First-principles data

Crystal; Symmetry; Theory; Highest-frequency I NQR line [MHz]
Rb2KLuI6; Fm-3m, cubic; r2SCAN+rVV10; 62.2